Q: What does r²SCAN give for trigonal NaMg2Sb2 (P-3m1) (non-spin-polarized)?
A: The crystal density is 3.63 g/cm³, the crystal binding energy relative to isolated atoms is 2.38 eV/atom and the density of states at the Fermi energy is 0.688 per eV per atom.

Task: estimate the r2SCAN+rVV10 result for half-Heusler MgNiBi (F-43m).
Answer: crystal density 8.24 g/cm³, E_hull (compound itself excluded from the hull) -25 meV/atom, crystal binding energy relative to isolated atoms 3.30 eV/atom and density of states at the Fermi energy 0.47 per eV per atom